the aqueous cleavage of the Ge-O bond of Ge(OH)3-OGe(OH)3 (a cluster model of GeO2) by H3PO4, 3 further explicit waters, etchant at 1 mol/L, an alternative to the lowest path found, associative path | ωB97M-V/SMD//B3LYP-D4 (remark: this method missed its lab check) | activation free energy at 25 °C (largest rise from the reactants or any earlier minimum): 41.7 kJ mol⁻¹
Sn–O bond cleavage in SnF3-OSn(OH)3 (a cluster model of SnO2) by HF together with H3O⁺ in aqueous solution, 3 further explicit waters, etchant at 1 mol/L, its parts already together, a path on which the metal first binds the new group | r2SCAN-D4/SMD//B3LYP-D4 (remark: this method missed its lab check; the metal has fewer neighbors than in many solids, so may react far more easily than its film; the metal may hold too few waters; ωB97M-V's barriers on metals are below measured ones; forms with a further bridge, which can be much lower, were left out) | activation free energy at 25 °C (largest rise from the reactants or any earlier minimum): 61.8 kJ mol⁻¹ | log10(k_Eyring/s⁻¹) per bond at 25 °C with 1 mol/L pre-associated etchant: 2.0
aqueous oxidation of the Si-As bond of SiF3-AsH2 (a cluster model of arsenic-doped silicon) by peracetic acid, 3 further explicit waters, etchant at 1 mol/L, an alternative to the lowest path found, multistep oxidation | r2SCAN-D4/SMD//B3LYP-D4 (remark: this method missed its lab check; rough, as a constrained structure stands in for a saddle) | activation free energy at 25 °C (largest rise from the reactants or any earlier minimum): 37.2 kJ mol⁻¹
the aqueous cleavage of the Ge-N bond of GeF3-NHGe(OH)3 (a cluster model of the oxidised surface of a nitride of Ge) by F⁻, 3 further explicit waters, etchant at 1 mol/L, an alternative to the lowest path found, associative path | ωB97M-V/C-PCM//B3LYP-D4 (remark: this method missed its lab check) | activation free energy at 25 °C (largest rise from the reactants or any earlier minimum): 46.8 kJ mol⁻¹
aqueous cleavage of the Si-O bond of SiF-O at a corner of the prism Si6O9, on the edge between its two triangles, whose other corners bear H (a cluster model of SiO2) by water, 3 further explicit waters, in pure water, associative path | LC-ωPBE-D3(BJ)/SMD//B3LYP-D4 (remark: this method missed its lab check) | activation free energy at 25 °C (largest rise from the reactants or any earlier minimum): 59.8 kJ mol⁻¹ | log10 of the Eyring rate constant per bond (s⁻¹) in pure water at 25 °C: 2.3
the aqueous cleavage of the Sn-O bond of Sn(CH3)(OH)2-OSn(OH)2CH3 (a cluster model of a tin-oxo resist) by H3PO4, 3 further explicit waters, etchant at 1 mol/L, a path on which the metal first binds the new group | PBE0-D3(BJ)/SMD//B3LYP-D4 (remark: this method missed its lab check; a deeper minimum may come first, from which it would be higher; rough, as its top isn't a saddle; the metal has fewer neighbors than in many solids, so may react far more easily than its film; the metal may hold too few waters; ωB97M-V's barriers on metals are below measured ones; forms with a further bridge, which can be much lower, were left out) | activation free energy at 25 °C (largest rise from the reactants or any earlier minimum): 33.4 kJ mol⁻¹ | log10 k (Eyring, per bond, k in s⁻¹, 25 °C, 1 M etchant): 6.9
Si–O scission in Si(OH)3-OH by HF2⁻(aq), 2 further explicit waters, etchant at 1 mol/L, associative path | DLPNO-CCSD(T)/CBS//B3LYP-D4 plus ωB97M-V/SMD solvation (remark: this method missed its lab check) | activation free energy at 25 °C (largest rise from the reactants or any earlier minimum): 43.1 kJ mol⁻¹ | log10 k (Eyring, per bond, k in s⁻¹, 25 °C, 1 M etchant): 5.2
the aqueous oxidation of the Si-Si bond of SiH2(SiH3)-SiH3 (a cluster model of silicon) by H2O2, 4 further explicit waters, etchant at 1 mol/L, multistep oxidation | r2SCAN-D4/SMD//B3LYP-D4 (remark: this method missed its lab check) | activation free energy at 25 °C (largest rise from the reactants or any earlier minimum): 85.3 kJ mol⁻¹ | log10 k (Eyring, per bond, k in s⁻¹, 25 °C, 1 M etchant): -2.1